Simulation summary

Compound; Symmetry; System; Functional; Linear thermal expansion coefficient at room temperature from molecular dynamics with a DFT-corrected potential [×10⁻⁶ K⁻¹]
Na3DyCl6; C2, #5; temperature: 1200; PET-OMat corrected by r²SCAN+rVV10, by classical dynamics at 300 K; 40.6